Calculated properties

1. transition state of the gas-phase protolysis W((CH3)3CN)2(N(CH3)2)2 + HCOOH → W((CH3)3CN)2(N(CH3)2)(HCOO) + HN(CH3)2, S = 0 pathway: ωB97X-D3(BJ) interatomic distance R(W-N) of the cleaving bond 2.08 angstrom, MBO(W–N) for the breaking bond 0.72, interatomic distance R(H-O) of the cleaving bond 1.09 angstrom, MBO(H–O) for the breaking bond 0.73, W···O separation in the nascent bond 2.81 angstrom, Mayer bond order of the forming W-O bond 0.16